At the LAK level, Ca2Pd2Al4SiGe [Amm2] shows a formation enthalpy of -0.62 eV atom⁻¹.